Calculated properties

At the PET-MAD-S 1.6+D3(BJ) (machine-learned potential) level, a nanosheet of monoclinic HfPtS4 in #10 (2 layers) shows a cleaving energy of 0.39 J/m².
At the PET-MAD-S 1.6 (machine-learned potential) level, Zr5ScVTe2 in Amm2 shows a speed of sound (shear waves, polycrystal) of 2.588 km/s and a Debye temperature from elastic constants of 308.5 K.
At the SevenNet-0 (machine-learned potential) level, C on the N site (next to 1 In and 3 Sc) in orthorhombic ScInN2 in #31 (1 in 16) shows a substitution energy E_sub of 3.39 eV.
At the HSE03 level, hexagonal Mo3InSe3 in #176 (remark: doubtful: the step to a band edge, which was taken from another method's bands, may not hold here) shows a calculated HOMO-LUMO energy gap ΔEHL of 0.000 eV.
According to DFT (r2SCAN), Sb substituting for Si in orthorhombic MgSiN2 in Pna21 (12.5% Sb) has a total spin moment per cell of 0.999 μB and a maximum local spin moment of 0.188 μB.
At the MACE-MPA-0+D3(BJ) (machine-learned potential) level, monoclinic YSc2In3N6 in #12 shows a volume per atom of 12.5 Å³/atom.
At the DFT (LDA) level, the (001) surface plane of monoclinic Si in #12 (11.1 Å film, hydrogen-capped) shows an ionization potential (IP) of 4.96 eV.
According to PET-OMat-S (machine-learned potential), monoclinic Mo4W2CoIr in #6 has a compression modulus of 265 GPa.
According to DFT (PBEsol), the (110) surface plane of orthorhombic Rh2CdPb3 in #42 (10.0 Å film) has an average DOS within approximately ±0.2 eV of the Fermi level of 0.709 states/eV per atom.
According to DFT (PBE), the (001) surface plane of B1 InN (7.0 Å film) (remark: doubtful: it includes the strain energy of another functional's geometry) has a γ_surf of 0.67 J/m².
At the DFT (PBEsol) level, the (100) surface of GeSiO4 in P-421m (8.6 Å film) shows a γ_surf of 1.13 J/m².
At the PBE+D3 level, the (100) surface plane of monoclinic AgCu2Al3O6 in #12 (12.9 Å film) shows an ionization potential (IP) of 5.46 eV.